Computed values

Compound	Symmetry	Case	observed	Functional	Result
ScNb2MoC3H	#160	spin-orbit: if heavy	-	anisotropic Eliashberg theory in r2SCAN	T_c (anisotropic Eliashberg, r2SCAN, any SOC correction included) 7.7 K
CuAl2AsSe2	#119	-	-	HSE06	ΔE_f -0.73 eV atom⁻¹
HgZn3(CN2)4	I-42m	-	-	r2SCAN	magnetic moment 0.00 μ_B/atom
Co3PtH2	#166	-	-	r2SCAN	modulus of elasticity in shear 118 GPa; Young's modulus (Y) 300 GPa
Tl4In8Sn3Te19	#5	-	-	HSE06	calculated bandgap energy 1.01 eV
LiAl2AsSe2	#119	temperature: 300	-	Boltzmann equation in PET-MAD, on a structure that the potential relaxed and DFT didn't	proportion of lattice thermal conductivity due to interband phonon tunnelling at room temperature (Boltzmann transport, machine-learned interatomic potential) 0.32 %; proportion of heat-carrying phonon scattering due to 4-phonon interactions at room temperature (Peierls-Boltzmann equation, machine-learning force field) 15.8 %; MFP below which phonons contribute 50% of κ_lat at room temperature (ML potential, BTE) 101.2 nm; a-axis lattice thermal conductivity at room temperature (BTE, machine-learned potential) 30.55 W m-1 K-1; lattice thermal conductivity along the b axis at room temperature from the Boltzmann transport equation with a machine-learning potential 30.55 W m-1 K-1; phonon thermal conductivity along the c axis at room temperature from the BTE with an ML potential 8.55 W m-1 K-1
AgCdGaTeSe2	#20	-	-	Meep, on r2SCAN with the gap of HSE06	polarization extinction ratio (PER) of the wire grid at 248 nm 44.9 dB; wire-grid polarizer transmittance at 248 nm 42 %
YReB2	#62	(210) facet	-	r2SCAN	work function φ 3.92 eV
Hg8Mo3O13	P2/c	-	-	r2SCAN+rVV10	modulus of elasticity in shear 20 GPa; Young's modulus (Y) 52 GPa
Ca2Sn3O8	R-3m	-	-	HSE06	calculated bandgap energy 4.22 eV
Sc6IrO12	#148	-	-	r2SCAN	lowest optic-mode frequency ω_opt,min 144 cm⁻¹
TiFe3Si2	#164	-	-	r2SCAN	modulus of elasticity in shear 171 GPa; Young's modulus (Y) 419 GPa
CdZnSb2	#29	-	-	r2SCAN+rVV10	V/N 26.5 A^3/atom
Ca2Ti3O8	#12	-	-	r2SCAN	ρ 3.66 g/cm^3; signed distance to the hull of all other phases (positive above) 8 meV per atom; E_coh 6.56 eV atom⁻¹
(SF3)(BF4)	#19	-	(SF3)(BF4) (phase not stated): formation enthalpy = -2025 kJ/mol (298 K)	rev-vdW-DF2	ΔE_f -2.24 eV atom⁻¹
Zr2TaB6	#191	-	-	r2SCAN	incompressibility 266 GPa
Cd2SeS	P-4m2	-	-	r2SCAN, from the elastic constants	longitudinal sound velocity v_l (polycrystalline average) 3.87 km s⁻¹; polycrystalline transverse sound velocity 1.76 km s⁻¹; elastic Debye temperature 194 K
Cs3SrBiZrTe3	#14	-	-	r2SCAN	calculated bandgap energy 1.59 eV
SiSeS	#88	-	-	r2SCAN	calculated minimum direct band gap 3.46 eV
ZnSnO2	Cmc21	-	-	r2SCAN+rVV10	modulus of elasticity in shear 24 GPa; Young's modulus (Y) 62 GPa
MgCuSb	I-4c2	-	-	HSE06	calculated minimum direct band gap 0.71 eV
Sr3SnTe4	#221	-	-	r2SCAN+rVV10	modulus of elasticity in shear 23 GPa; Young's modulus (Y) 57 GPa
NbCoGe	#62	-	-	r2SCAN	modulus of elasticity in shear 107 GPa; Young's modulus (Y) 270 GPa
InGaS2	P2/m	-	-	r2SCAN+rVV10	V/N 22.8 A^3/atom